compound; symmetry; system; functional; remark; result
reaction H₂O* + Cl* → HCl* + OH* on the Ir(111) surface; -; -; rev-vdW-DF2; -; "dTS(O-H), breaking bond 3.53 Å; forming H-Cl bond distance at the TS 1.31 Å; absolute value of the transition-state imaginary frequency, frozen slab 182 cm⁻¹; transition-state net Bader charge of the adsorbate -0.29 e; ΔE_ZPE‡ for the forward reaction -0.13 eV"
gas-phase reaction RhHI2 → RhI + HI; -; -; ωB97M-V//PBE0-D3(BJ); "not checked against measurements; unsure, as CCSD(T) disagrees; a ground state's spin is unsure; spin-orbit coupling is treated only roughly"; "enthalpy of reaction at 298 K 131.2 kJ/mol; G(products) − G(reactants) at 298 K and 1 bar 92 kJ/mol; G(products) − G(reactants) at 500 K and 1 bar 65 kJ/mol; G(products) − G(reactants) at 700 K and 1 bar 38 kJ/mol"
dissociative electron ionisation of an isolated ZrClBr₃ molecule giving neutral ZrClBr₂, Br⁺ and 2 outgoing electrons; -; -; CCSD(T)//ωB97X-D3(BJ); not checked against measurements; thermochemical reaction threshold ΔE(0 K) 15.87 eV
pristine Mo(110); -; "N atom (in C10H24MoN3; bonded to C and Mo, and to 2 Mo of the surface; one of 2 alike) of reacted Mo(NtBu)2(NMe2)2 (split into C10H24MoN3 (on Mo) and C2H6N (on Mo)), adsorbed at a surface density of 0.65 × 10¹⁴ per cm²"; r2SCAN on r2SCAN+rVV10 geometries; other products may be lower; "initial-state Bader charge of N (no core hole) -1.28 e; Bader charge on core-ionised N, counting the hole's positive charge -1.21 e; Bader electron gain ΔN of the adsorbate in response to core ionization (overestimates the transferred charge) 0.81; peak-to-peak variation of the initial-state nitrogen 1s shift among like atoms 0.12 eV"
polar orthorhombic (Pca21) HfO2 with V on 6.25% of the cation sites and N on 3.12% of the anion sites; -; stress-free, one quasi-random Hf30V2O62N2 cell, single domain, axis 1 the long one and 3 along the polarization as counted from fluorite; r2SCAN; not checked against measurements; "piezoelectric stress constant e33 -1.49 C m⁻²; piezoelectric stress constant e31 -2.87 C m⁻²; piezoelectric stress constant e32 -1.82 C m⁻²; piezoelectric stress constant e15 -0.54 C m⁻²; piezoelectric stress constant e24 0.59 C m⁻²"
hydroxylated wurtzite ZnO(0001) with 5.6 bridging OH per nm², in which 1.8 OH per nm² have been swapped for F; -; reaction OH(surface) + HF(g) → F(surface) + H2O(g), 1.08 nm² supercell; HSE06//r2SCAN+rVV10; "not checked against measurements; the polar slab has an unscreened field"; "average ΔE of reaction over the coverage range from zero to the present coverage -0.52 eV; average reaction energy from 0.9 per nm² to this coverage -0.59 eV"
alpha-quartz SiO2; P3221; As on Si's site next to interstitial H, net spin 0 μB at charge +2 and 1 μB at charge +1; DD-r2SCAN; "it has rearranged away from the named sites; one charge is never the lowest (negative U); the pair isn't bound at some charges; such values missed their lab check"; "vertical luminescence energy for conduction-band electron capture, initial defect charge +2 2.27 eV; vertical excitation energy from the defect level to the CBM, initial charge state +1 9.77 eV; vertical emission energy for radiative capture of a hole by the defect in charge state +1 0.81 eV; vertical photoionisation energy for hole release from charge state +2 8.32 eV"
an intermediate of the gas-phase ligand exchange MoI4 + AlCl3 → MoClI3 + AlCl2I; -; triplet, with both the old and the new bonds; PBE0-D3(BJ)//ωB97X-D3(BJ); not checked against measurements; H_rel (298 K, separated reactants as zero) -73.9 kJ/mol